Calculated properties

[PBEsol] Zn7Mo in Fm-3m, compare: mixture: PBEsol equilibrium volume = 14.09 Å³/atom, E_form at the PBEsol level = -0.015 eV/atom
[PBEsol] AuRh2Y2 in Cmmm, compare: elements: PBEsol equilibrium volume = 20.28 Å³/atom, E_form at the PBEsol level = -0.720 eV/atom